PBEsol ΔSCF on r2SCAN+rVV10 geometries run on a-SiO2 with CH3 bonded to surface Si at 4.1 groups/nm², surface Si atom (bonded to 2 O and C, and to Cl of the adsorbate; 1.9 Å below the adsorbate-free surface's top heavy atom) beside reacted atomic Cl (bonded to the surface, from which CH3 came loose), coverage 0.69 × 10¹⁴ cm⁻² (remark: its lab check passed, but had no case like this; one small patch, and a learned potential made the glass; other products may be lower) finished: EB(Si 2p3/2) (adsorbate-free surface E_vac = 0, calibrated to one experimental line) = 107.36 eV, ΔBE(Si 2p3/2) vs. the substrate peak = -0.47 eV
PBEsol on rescaled r2SCAN geometries run on CoSi in No. 198, self-supporting film (orientation (100), thickness 0.66 nm), 12 atomic planes, top and bottom Co/Si-terminated and truncated 0.87 Å above the next Co/Si plane, ordered H adatoms on the top face at a coverage of 5.2 nm⁻², 300 K, in-plane transport along the less conducting <100> axis (remark: not checked against measurements; for the clean film: functionals differ widely on its moments) finished: ballistic conductance normalised by that of the bare film for the same transport direction = 0.854
DFT-r2SCAN run on In-Ga-Zn oxide (amorphous, 1:3:2 metal atomic ratio), In atom (with a share of the trapped electrons; neighbours O at 2.10, 2.22, 2.30 and 2.49 Å; nearest metal Ga at 2.65 Å; 3.44 Å from the defect) at interstitial H (charge -1; as a hydroxyl; nearest metals Ga at 2.4 Å, Zn at 2.5 Å, Zn at 2.5 Å, Zn at 2.7 Å and Ga at 2.7 Å) (remark: not checked against measurements; a learned potential made the glass; metals trap two of the electrons, and in HSE06 such forms are almost never as stable as charge +1; includes a lasting rearrangement of the glass; without the cell's charged background, about 0.2 eV higher per unit of positive charge; with the core hole its sign may differ) finished: ΔEB(In 1s, initial state) with respect to the pristine-film In average = 0.20 eV, initial-state In 1s core-level binding energy shift relative to the same atom in the defect-free structure = -0.14 eV
r2SCAN+rVV10//rev-vdW-DF2 run on reaction Si2H6* → SiH3SiH2* + H* on Si-terminated CoSi2(111) precovered with 5.4 SiCl per nm², lateral cell area: 1.12 nm² (remark: the same calculation in rev-vdW-DF2 missed its lab check on clean surfaces' barriers) finished: activation energy from the adsorbed reactant = 0.60 eV, activation energy of the reverse reaction from the separately adsorbed products = 1.60 eV, apparent activation barrier, referenced to the gas-phase reactant = 0.14 eV
DFT-HSE06 run on monoclinic HfO2 in P21/c, Al on Hf's site, charge 0, spin 1/2, about C1 symmetry, nucleus: Hf with 7 O at 2.03 to 2.29 Å, 2.29 Å from the atom with the most spin (remark: a lower, rearranged state exists) finished: Voronoi spin population of the atom = -0.009 electrons, site-projected net spin of p character (PAW sphere) = -0.001 electrons, integrated d spin density inside the atomic PAW sphere = -0.009 electrons
ωB97M-V with measured sublimation enthalpies run on reaction Ir(acac)3(g) + 9/8 AlH3(N(CH3)3)(g) → Ir(s) + 9/8 AlH2(acac)(g) + 15/4 CH3CHO(g) + 33/16 C2H4(g) + 9/8 HCN(g), acac: acetylacetonate (remark: this method missed its lab check) finished: ΔHr at 298 K = 1.84 eV
ωB97X-D3(BJ) run on gaseous InMe(NMe2)⁻, singlet, anion of: (dimethylamido)(methyl)indium finished: In–C interatomic distance (central atom to ligand) = 2.287 Å, In–N distance = 2.161 Å, angle subtended at In by C and N = 95 degrees
rev-vdW-DF2 run on BH2Cl* dissociation to BH2* + Cl* at the (110) surface of molybdenum (remark: not checked against measurements) finished: reaction energy relative to isolated adsorbed species, without coadsorbate interactions = -0.92 eV